Calculated properties

r²SCAN predicts that Ir3Zn2Si (P-3m1) has an atomic volume of 13 Å³/atom.

r²SCAN predicts that the (21-31) surface of La2IrGe3 (P6/mmm) has an E_surf of 1.1 J m-2.

r2SCAN+DMFT at 600 K with U = 5 eV and a fixed double counting, paramagnetic gives Mn5B6 (Cmmm, no. 65) (u: 5.0, double counting: fixed, bands: r2scan, kelvin: 600) a DMFT gap in the paramagnetic phase of 0.0 eV and a largest long-time local moment (z component, paramagnetic DMFT) of 1.23 μ_B.

r²SCAN gives a (111)-oriented LaNb7O12 surface (P21/c, no. 14) (remark: may be polar) an E_surf of 1.5 J m-2.

r²SCAN predicts that Rb4HgS3 (Cc) has a magnetization M of 0.0 Bohr magnetons per atom.

r2SCAN+rVV10 predicts that LiScSe2 (Fd-3m, no. 227) has an atomic volume of 20 Å³/atom.

r²SCAN gives MnRhBe2 (Fm-3m, no. 225) a magnetization M of 0.8 Bohr magnetons per atom.

r2SCAN+DMFT at 600 K with a fixed double counting, paramagnetic predicts that CaCo5As3 (Cmcm, no. 63) has a DMFT gap in the paramagnetic phase of 0.0 eV, a largest unscreened (instantaneous) local moment along one axis within DMFT of 1.44 μ_B and a largest long-time local moment (z component, paramagnetic DMFT) of 0.36 μ_B.

HSEsol predicts that CaCu2Zn9 (I41/amd, no. 141) has a volumetric mass density of 6.92 g/cm^3.

r²SCAN predicts that KMgAs (P4/nmm) has an atomic volume of 27 Å³/atom.

r2SCAN+rVV10 gives a (105)-oriented Li2BeI4 surface (I-4, no. 82) an E_surf of 0.3 J m-2.

r2SCAN+U gives AlVO3 (R3c, no. 161) a magnetization M of 0.4 Bohr magnetons per atom.

r²SCAN gives Nb2Ru3Pt3 (Pmmm, no. 47) a magnetization M of 0.0 Bohr magnetons per atom.

r²SCAN gives Rb3ZnH5 (I4/mcm) an atomic volume of 20 Å³/atom.

r²SCAN gives PrFeCo4 (P-6m2, no. 187) a shear modulus of 47 GPa and a Young modulus of 126 GPa.

r²SCAN gives Ba2NdRuO6 (C2/m, no. 12) (remark: 4f moments left out) a magnetization M of 0.0 Bohr magnetons per atom.

r2SCAN+rVV10 gives Hg3In2S6 (R3, no. 146) a volumetric mass density of 6.01 g/cm^3, an energy relative to competing phases of 66 meV/atom and a cohesive energy per atom of 2.80 eV/atom.

HSE predicts that Sr6P3N (R-3) has a theoretical direct gap Eg^dir of 1.76 eV.

r2SCAN0 predicts that GeMoO4 (C2/m, no. 12) has an atomic volume of 10 Å³/atom.

a learned potential (on structures that it relaxed and DFT didn't) predicts that LiSb3O4Cl2 (Amm2) (ion: Li, by: vacancy, directions: 1) has a Li vacancy migration barrier along the lowest-energy path (machine-learning potential) of 1.97 eV.

r2SCAN0 gives MgHfO3 (R3c) a magnetization M of 0.0 Bohr magnetons per atom.

r2SCAN+rVV10 predicts that a (20-3)-oriented β-tellurium monoiodide surface has an E_surf of 0.2 J m-2.

r2SCAN+rVV10 gives the (001) surface of Ho3O4Cl (Cmcm) (remark: may be polar) an E_surf of 1.5 J m-2.

In the lab, BPO4 (I-4) shows a density of 2.807 g/cm³ (tetragonal, X-ray density, hydrothermally grown). r2SCAN+rVV10 gives cristobalite-like boron phosphate a volumetric mass density of 2.85 g/cm^3, an energy relative to competing phases of -182 meV/atom and a cohesive energy per atom of 6.06 eV/atom.